Calculated properties

Formula  Space group  System  Theory  Remark  Result
SrV3O9  C2221  -  an independent-particle absorption spectrum (r²SCAN, shifted to HSE06's gap)  -  theoretical absorption onset offset E_onset − Eg 0.06 eV
GdAu3O6  I41/a  gap: HSE06, wavelength: 1064, thickness: 500  an independent-particle absorption spectrum (r²SCAN, shifted to HSE06's gap)  -  theoretical absorption onset offset E_onset − Eg 0.39 eV; n at 1064 nm 2.45; birefringence at a wavelength of 1064 nm 0.202
BiAcO₄  Cmc2₁  -  an independent-particle absorption spectrum (r²SCAN, shifted to HSE06's gap)  -  theoretical absorption onset offset E_onset − Eg 0.10 eV
LiTiWO4  P4122  -  r²SCAN+U  -  theoretical absorption onset offset E_onset − Eg 0.02 eV; birefringence at a wavelength of 589 nm 0.136; n at 589 nm 2.67
Sn₃Zn₂Te₅  R3m  -  an independent-particle absorption spectrum (r²SCAN, shifted to HSE06's gap)  -  theoretical absorption onset offset E_onset − Eg 0.38 eV; birefringence at a wavelength of 589 nm 0.307; n at 589 nm 5.29
Ba13GeO14  P21/m  gap: HSE06, wavelength: 589, thickness: 500  an independent-particle absorption spectrum (r²SCAN, shifted to HSE06's gap)  -  theoretical absorption onset offset E_onset − Eg 0.00 eV; n at 589 nm 2.04; birefringence at a wavelength of 589 nm 0.125
CuTbO₃  Pnma  -  r²SCAN+U  4f levels left out  theoretical absorption onset offset E_onset − Eg 0.16 eV; birefringence at a wavelength of 589 nm 0.212; n at 589 nm 2.20
WVYNaO₆  P2₁  gap: own, wavelength: 589, thickness: 30  r²SCAN+U  -  theoretical absorption onset offset E_onset − Eg 0.17 eV; theoretical Kane parameter Ep for the transition across the lowest direct bandgap 0.05 eV; n at 589 nm 0.53; birefringence at a wavelength of 589 nm 0.233